First-principles data

[LDA] Zr2Ni4ZnAl (space group P-3m1), (10-10) surface, 14.1 Å film (remark: doubtful: it includes the strain energy of another functional's geometry): surface energy = 2.61 J/m2
[r2SCAN] monoclinic IrCo₇Ni₂ (space group C2/m), (100) surface, 12.5 Å slab: surface energy = 2.62 J/m2
[PBEsol] rhombohedral CuInSn (space group R-3m), (11-20) surface, 4.5 Å slab: surface energy = 0.72 J/m2
[HSE06] orthorhombic BaSrCdAs₂ (space group Cmc2₁), (100) surface, 6.7 Å slab: surface energy = 0.83 J/m2